Computed values

crystal, space group, functional, result
Gd2SnI2, P-3m1, r2SCAN+rVV10, energy above the convex hull 0.0 meV atom⁻¹; cohesive energy per atom 4.27 eV per atom; crystallographic density Dx 6.34 g cm⁻³; formation energy E_f calculated with spin–orbit coupling (SOC) -1.268 eV per atom
Cu2Al2SeS3, C2, DFT (r2SCAN), energy above the convex hull 5 meV atom⁻¹; cohesive energy per atom 4.21 eV per atom; crystallographic density Dx 3.87 g cm⁻³